Simulation summary

Crystal  Space group  System  Functional  Remark  Formation energy [eV]
tetragonal MoZrBa2O6  I4/mmm  neutral missing Ba atom (v_Ba), 30-atom host supercell, chemical potentials taken from the elemental phases  PBEsol  doubtful  3.8
Bi2Sb4S2Te7  P3m1  neutral S vacancy (3-fold site), 45-atom cell, from the pure elements  r2SCAN+D3(BJ)  -  1.5
LaSF  P63/mmc  neutral S interstitial, 24-atom cell, from the pure elements  PBEsol  -  1.9
InGaAs2  Pmc21  neutral Ga vacancy, 32-atom cell, from the pure elements  MACE-MPA-0 (machine-learned potential)  -  2.2
orthorhombic MoTa3S6Se2  Imm2  neutral native Se interstitial (Se_i), 24-atom host supercell, chemical potentials taken from the elemental phases  rVV10  -  2.1
tetragonal ordered W0.5Mo0.5Pt  P4/mmm  neutral missing Mo atom (v_Mo), 32-atom host supercell, chemical potentials taken from the elemental phases  HSE06  doubtful: it includes the strain energy of another functional's geometry  1.8
tetragonal SnMoW  I4/mmm  neutral missing Sn atom (v_Sn), 30-atom host supercell, chemical potentials taken from the elemental phases  PBEsol  -  2.4
orthorhombic SnLa5Ge2  Fmmm  neutral interstitial O (O_i), 32-atom host supercell, chemical potentials taken from the elemental phases  PBEsol  doubtful: this method may have relaxed the cell to another structure than the given one  -5.7